Calculated properties

Formula  Space group  System  Method  Remark  Result
gas-phase reaction CaCp2 + H2O → CaCp(OH) + CpH  -  -  r2SCAN-D4//PBE0-D3(BJ)  not checked against measurements; the saddle lies below the separated products; the barrier from the reactants' complex may be much higher  activation enthalpy at 298 K (one step, from separated reactants) 2.4 kJ/mol
bare Ru(0001) slab  -  MoCl5 adsorbed on a full inhibitor layer of ethanol (bound by EtOH → C2H5O* + ½ H2; 5.7 per nm²), less one molecule per cell,, slab cell with a surface area of 1.57 nm²  rev-vdW-DF2//r2SCAN+rVV10  not checked against measurements; the inhibitors move aside, over an unknown barrier  molecular adsorption energy (negative if bound) -4.15 eV
θ-TaN(0001), with a full layer of NH in the places of the next N  -  reaction N-H* + HfCl4 → N-HfCl3* + HCl (first ligand exchange), lateral cell area of 0.89 nm²  RPBE//r2SCAN+rVV10  r2SCAN+rVV10 missed its lab check on barriers; its electronic state is in doubt  activation barrier (from the adsorbed state) 0.46 eV; transition-state energy (relative to the separated reactants) 1.08 eV; reverse barrier (from the adsorbed products) 0.81 eV; overall barrier (largest rise from any state to a later one, desorption included) 1.08 eV
the gas-phase dissociative ionization e⁻ + Ir(acac)(chd) → Ir(acac) + chd⁺ + 2 e⁻  -  acac: acetylacetonato, chd: 1,3-cyclohexadiene  ωB97M-V//ωB97X-D3(BJ)  not checked against measurements  thermochemical threshold energy at 0 K 12.15 eV
wurtzite AlN with 41.7% Er on the cation sublattice  -  stress-free, Al₂₈Er₂₀N₄₈ SQS supercell, one configuration  HSE  not checked against measurements  lattice constant a 3.405 Å; lattice constant c 5.197 Å
(101)-oriented α-cristobalite SiO₂ with a single-silanol surface concentration of 4.9 × 10¹⁴ cm⁻²  -  O atom (bonded to C and Al; accepting 2 H bonds from O) of intact adsorbed AlMe2(OiPr), at a coverage of 0.61/nm²  HSE06 ΔSCF on r2SCAN+rVV10 geometries  its lab check passed, but had no case like this  core-level O 1s binding energy (from the vacuum level of the adsorbate-free surface, calibrated to one measured line) 536.81 eV; core-level O 1s binding-energy shift (relative to the substrate's own line) -1.14 eV
amorphous Si₃N₄ with 4.3×10¹⁴ cm⁻² NH₂ and 4.3×10¹⁴ cm⁻² NH  -  reaction C2F3O2* + H* → CF3COOH at a full inhibitor layer of CF3COOH (bound by CF3COOH + NH2* → C2O2F3* + NH3; 3.4 per nm²), slab cell with a surface area of 1.16 nm²  transition-state theory on ωB97M-V//r2SCAN+rVV10  r2SCAN+rVV10 missed its lab check on layers' densities and losses; its edge-sharing tetrahedra may be unusually reactive; no saddle was found; one patch of a glass that a learned potential made; the loss may only thin the layer; the slab has a lower form; with estimated vibrations  log10 of the net rate per site in s⁻¹, ignoring competing reactions (150 °C) -28.2; log10 of the net rate per site in s⁻¹, ignoring competing reactions (250 °C) -19.4; log10 of the net rate per site in s⁻¹, ignoring competing reactions (350 °C) -13.5; log10 of the net rate per site in s⁻¹, ignoring competing reactions (450 °C) -9.2
Cu  Fm3̄m, No. 225  Cu-site Cr at the energy barrier top for 1/2[11̄0] shear on (110)  r²SCAN  -  Bader charge of Cr (on the site nearest the fault plane) 0.74 e; distance from Cr to its nearest atom (on the site nearest the fault plane) 2.394 Å; Bader charge of Cr (far from the fault) 0.75 e; distance from Cr to its nearest atom (far from the fault) 2.564 Å; relaxation volume (far from the fault) 3.8 Å³
gas-phase reaction SiMe3(NEtMe) → SiMe2(NEtMe) + Me  -  -  a collision-limit estimate on CCSD(T)//PBE0-D3(BJ)  not checked against measurements  log10 of an upper bound on the high-pressure rate constant in s⁻¹ (200 °C) -22.8; log10 of an upper bound on the high-pressure rate constant in s⁻¹ (300 °C) -15.5; log10 of an upper bound on the high-pressure rate constant in s⁻¹ (400 °C) -10.5
amorphous WO3 with 4.1 OH per nm² (a model of tungsten's native oxide) versus amorphous SiO2 with 4.1 OH per nm²  -  initial uptake of dichlorobis(cyclopentadienyl)hafnium with no inhibitor, precursor at 10 Pa  transition-state theory on r2SCAN+rVV10 (no better than guessing on published processes)  this method missed its lab check on sticking probabilities; first steps on ideal surfaces, not a film's selectivity; one patch of a glass that a learned potential made; the limits are for a further step that takes 1 s or no time; the reference surface relaxed to a lower form; the slab has a lower form; this approach missed its lab check on selectivity; uptake on SiO2 may be too low; uptake on oxidised W may be too low  lower limit of log10 of the uptake rate on oxidised W over that on SiO2 (150 °C) -1.4; lower limit of log10 of the uptake rate on oxidised W over that on SiO2 (250 °C) 0.7; lower limit of log10 of the uptake rate on oxidised W over that on SiO2 (350 °C) 0.8; upper limit of log10 of the uptake rate on oxidised W over that on SiO2 (150 °C) 2.0; upper limit of log10 of the uptake rate on oxidised W over that on SiO2 (250 °C) 2.7; upper limit of log10 of the uptake rate on oxidised W over that on SiO2 (350 °C) 2.6
Mo(CH2CHCH2)Cp(CO)2 adsorbed on Mo(110) precovered with 1.7 CH2CHCH2 per nm²  -  lateral cell area: 1.75 nm²  rev-vdW-DF2  this method missed its lab check on clean surfaces; an adsorbed state may be short-lived  adsorption energy (negative if bound) -4.78 eV
polar orthorhombic (Pca21) Hf₀.₅Zr₀.₅O₂ with Ba on 6.25% of the cation sites and Ta on 12.5% of the cation sites  -  cell and ions relaxed to zero stress, single Hf₁₃Zr₁₃Ta₄Ba₂O₆₄ SQS cell, single-domain state, 1 along the long axis, 3 along P measured from the fluorite phase  r²SCAN  not checked against measurements  piezoelectric constant d33 -2.0 pm/V; piezoelectric constant d31 -8.5 pm/V; piezoelectric constant d32 -3.7 pm/V; piezoelectric constant d15 -5.9 pm/V; piezoelectric constant d24 6.3 pm/V; piezoelectric constant d33,f of a clamped film (along c) -5.13 pm/V
gas-phase reaction Al(MeCp)Cl2 → AlHCl2 + cyclo[C(CH2)CHCHCHCH]  -  -  r2SCAN-D4//PBE0-D3(BJ)  not checked against measurements  reaction enthalpy at 298 K 211.3 kJ/mol
gas-phase ion-pair formation e⁻ + Ru(allyl)Br(CO)3 → Ru(allyl)Br(CO)2⁻ + CO⁺ + e⁻  -  -  PBE0-D3(BJ)//ωB97X-D3(BJ)  not checked against measurements  thermochemical threshold energy at 0 K 13.54 eV
organosilica glass (SiCOH) with equimolar CH3 and Si (model composition Si₂₂C₂₂O₃₃H₆₆)  -  one H2O molecule, at rest in the deepest energy well of a single cell, centered 2.51 Å from the closest atom of the undisturbed matrix, with a closest contact of 2.07 Å between H and O  r2SCAN+rVV10  the glass is a bond-switching model  Bader charge of the molecule -0.02 e; longest bond length in the molecule 0.971 Å; largest displacement of an atom of the glass 0.36 Å; strain energy of the glass 0.05 eV
a Si dangling bond (backed by two Si and one O) near the interface of HfO2/SiO2 on Si(001)  -  0.5 Å into the Si from interface 4, the lower (001) face of Si against SiO2, total charge 0, reaction: among the atoms of Si-H + HF, a step that breaks Si-H, O-H and Hf-F and forms Si-F, Hf-H and H-H  r²SCAN  one path at one site in one model; a more direct path may be much lower; not checked against measurements  energy of the transition state relative to the neutral passivated site alone and HF in the gas 1.07 eV
surface reaction HCOOH(ads) + Cl(ads) → HCOO(ads) + HCl(ads) on Rh(111)  -  -  r2SCAN+rVV10//rev-vdW-DF2  the same calculation in rev-vdW-DF2 missed its lab check; the slab's lower magnetic state isn't used  activation barrier from the separately adsorbed reactants 1.01 eV
the gas-phase dissociative electron attachment e⁻ + Si(O)HMe → SiHMe⁻ + O  -  -  ωB97M-V//ωB97X-D3(BJ)  not checked against measurements  thermochemical threshold energy at 0 K 5.80 eV
N_S in free-standing monolayer 1T-HfS₂  -  -  rev-vdW-DF2  -  most stable charge with Fermi level in mid gap -1 e
CH₃C(O)₂CHC(CH₃)O* fragmentation step giving CH₃C(CH)O* + CH₃C(O)O* on an Ni(111) slab  -  -  harmonic transition-state theory on r2SCAN+rVV10//rev-vdW-DF2  the same calculation in rev-vdW-DF2 missed its lab check on barriers  log10 of the forward rate constant in s⁻¹ (200 °C) 9.2; log10 of the forward rate constant in s⁻¹ (300 °C) 9.9; log10 of the forward rate constant in s⁻¹ (400 °C) 10.5; log10 of the backward rate constant in s⁻¹ (300 °C, per site at unit coverages) -0.2
one Pd atom on free-standing monolayer 1H-WSe2 with two neighbouring empty Se columns  -  where it lands, in a periodic sheet of 77 atoms  HSE06+rVV10 on r2SCAN+rVV10 geometries  -  highest filled level relative to the vacuum (on the atom's side) -5.49 eV; lowest empty level relative to the vacuum (on the atom's side) -4.27 eV
N occupying the oxygen site in underdense a-InGaZnO₄ (ρ = 4.75 g cm⁻³)  -  charge -1, as a nitride ion, with N bonded to Ga at 1.86 Å, Zn at 1.92 Å, In at 2.16 Å, In at 2.18 Å  r²SCAN  a learned potential made the glass  highest harmonic wavenumber of the defect's atoms, with the host held 715 cm-1; Bader charge of that N -1.56 e
Fe (single atom) / free-standing pristine 1L 1T-HfSe₂  -  adatom binding site, substrate supercell of 48 atoms  r2SCAN+rVV10  -  highest filled level relative to the vacuum (on the atom's side) -5.56 eV; lowest empty level relative to the vacuum (on the atom's side) -4.78 eV
a regular Si-Si bond near the interface of SiO2 on Si(001) (model 3)  -  1.6 Å into the Si from interface 1, at a site bonded to 1 O + 3 Si, Fermi level at the VBM of Si  HSE  one site in one model; not checked against measurements  formation energy from the neutral site as built (charge +2) 1.11 eV; formation energy from the neutral site as built (charge +1) 1.00 eV; formation energy from the neutral site as built (charge 0) 0.00 eV
adsorbed Al(N(CH₃)₂)(CH₃)₂ on the mixed Al–Sc-terminated (111) facet of Al₃Sc  -  -  RPBE//rev-vdW-DF2  the same calculation in rev-vdW-DF2 missed its lab check  adsorption energy (negative if bound) -0.40 eV; formation energy (against Al(s), CH4(g), NH3(g) and H2(g)) 3.00 eV
atomic H adsorbed on a free monolayer of MoS2, with one top S in 16 missing  -  surface coverage 0.72 /nm²  ωB97M-V//r2SCAN+rVV10  not checked against measurements  adsorption energy (negative if bound) -3.03 eV; adsorption energy (against half a free H2 molecule) -0.68 eV
gas-phase dissociative electron attachment e⁻ + AcOEt → OAc + C2H5⁻  -  parent molecule: ethyl acetate  ωB97M-V//ωB97X-D3(BJ)  not checked against measurements  thermochemical threshold energy at 0 K 4.07 eV
amorphous In-Ga-Zn oxide (In:Ga:Zn = 2:1:1)  -  Ga atom (bonded to 4 O at 1.84 to 1.91 Å), defect-free, quenched sample 4  r²SCAN  such values missed their lab check; a learned potential made the glass  quadrupole coupling C_Q of ⁷¹Ga 12.2 MHz; field-gradient asymmetry η 0.71
clean AlAs(110)  -  band of the C-C stretch of CH3 bonded to C (mixed with the rock of CH3 bonded to C; one mode per cell) at the reacting site after the step AsH2C(CH3)3(g) → AsHC(CH3)3* + H* (at two bonded surface atoms (bare Al and bare As)), A_cell = 1.4 nm²  GGA-PBEsol  the product may have lower forms  mean length of the stretching bonds 1.522 Å
amorphous indium gallium oxide with an atomic In:Ga ratio of 3:1  -  O atom (neighbours In at 2.12 Å (which has 5 O), In at 2.13 Å (5 O), In at 2.21 Å (5 O), In at 2.44 Å (6 O); 1.59 Å from the defect) at an O vacancy (charge +2; the missing O was bonded to 3 In; nearest metals In at 2.3 Å, In at 2.4 Å, In at 2.5 Å, In at 2.8 Å and Ga at 3.7 Å)  r2SCAN with half a core hole  such values missed their lab check; a learned potential made the glass  shift of the onset of the O K-edge absorption (relative to the same atom without the defect) 0.15 eV; shift of the centroid of the O K-edge absorption (relative to the same atom without the defect) -0.13 eV
cubic O₃Y₂  Ia3̄, No. 206  interstitial C (Cᵢ), ground-state configuration along the migration path  GGA-PBEsol  a rival form or path lies close; not checked against measurements  lowest principal value of the elastic dipole (positive if it expands the crystal) (charge +4, Fermi level at the valence band top) 12.7 eV; middle principal value of the elastic dipole (positive if it expands the crystal) (charge +4, Fermi level at the valence band top) 17.4 eV; highest principal value of the elastic dipole (positive if it expands the crystal) (charge +4, Fermi level at the valence band top) 19.7 eV
In-Ga-Zn oxide (amorphous, 2:1:2 metal atomic ratio)  -  O atom (bonded to 2 In and 1 Zn; to 2 In and 2 Zn without the defect; 2.90 Å from the defect) at interstitial H (charge -1; as H on metal; nearest metals Zn at 1.5 Å, Zn at 1.9 Å, Zn at 2.3 Å, In at 2.7 Å and Zn at 3.3 Å)  r²SCAN  not checked against measurements; a learned potential made the glass; usually not the lowest form at this charge; includes a lasting rearrangement of the glass; without the cell's charged background, about 0.2 eV higher per unit of positive charge; with the core hole its sign may differ  initial-state O 1s binding-energy shift (relative to its element's mean in the defect-free film) -0.41 eV; initial-state O 1s binding-energy shift (relative to the same atom without the defect) -0.37 eV